When tantalum at the hafnium position complexed with yttrium at the hafnium position in monoclinic HfO2 (P21/c) (charge +1, spin 1/2, about C1 symmetry, nucleus: O with 3 Hf at 2.03 to 2.15 Å, 2.76 Å from the atom with the most spin) is calculated with PBEsol on HSE06 geometries, the ¹⁷O isotropic hyperfine coupling constant is -5.73 MHz, the A_dip(¹⁷O) (A∥ = A_iso + 2A_dip) is -12.7 MHz, the e²qQ/h for ¹⁷O is -1.23 MHz and the ∫(ρ↑ − ρ↓) dV over the atom's Voronoi cell is 0.081 electrons.

We ran r2SCAN on HSE06 geometries on magnesium at the aluminum position complexed with a missing aluminum atom in θ-Al2O3 (C2/m) (charge -1, spin 3/2, on the Al site with 4 O at a mean 1.77 Å and the Al site with 6 O at a mean 1.93 Å, about Cs symmetry, nucleus: O with 3 Al at 1.93 to 1.97 Å, 8.94 Å from the atom with the most spin) (remark: the ground state is unsure; in a test radical the isotropic part was over 25% off the all-electron value) and found that its ¹⁷O isotropic hyperfine coupling constant is -33.3 MHz and its A_dip(¹⁷O) (A∥ = A_iso + 2A_dip) is -38.2 MHz.

When Ni on Zr's site in monoclinic ZrO2 (P21/c) (charge +2, spin 1, about C1 symmetry, nucleus: O with 3 Zr at 2.06 to 2.14 Å, 4.73 Å from the atom with the most spin) is calculated with hybrid DFT (HSE06) (remark: a lower, rearranged state exists), the ¹⁷O isotropic hyperfine coupling constant is -4.72 MHz, the A_dip(¹⁷O) (A∥ = A_iso + 2A_dip) is -5.64 MHz, the e²qQ/h for ¹⁷O is -0.55 MHz, the asymmetry parameter η is 0.83, the ∫(ρ↑ − ρ↓) dV over the atom's Voronoi cell is 0.064 electrons and the PAW-sphere s spin population of the atom is 0.002 electrons.

We ran DD-PBE0 on HSE06 geometries on gallium at the hafnium position complexed with tungsten at the hafnium position in ordered Hf0.5Zr0.5O2 (Pc) (polar orthorhombic phase, Hf and Zr in alternate (001) planes, charge -2, spin 3/2, about C1 symmetry, nucleus: O with 1 Hf at 2.03 Å and 2 Zr at 2.03 to 2.15 Å, 2.86 Å from the atom with the most spin) and found that its ¹⁷O isotropic hyperfine coupling constant is -8.59 MHz, its A_dip(¹⁷O) (A∥ = A_iso + 2A_dip) is -0.92 MHz, its e²qQ/h for ¹⁷O is 0.83 MHz and its ∫(ρ↑ − ρ↓) dV over the atom's Voronoi cell is 0.035 electrons.